Computed values

MgCdF₄ [Cmmm, no. 65], +3% biaxial strain in the (010) plane, other dimensions held | DFT-LDA (remark: without LO-TO splitting) | highest zone-center phonon frequency 472 cm⁻¹